Calculations on an ultrathin sheet of monoclinic MoSeTe (C2/m) (1L) with optB86b-vdW yield a calculated bandgap of 1.16 eV.
Calculations on rock-salt GeC (001) (15.2 Å thick film) with DFT (r2SCAN) yield a density of states within about 0.2 eV of the Fermi energy of 0.378 states/eV per atom.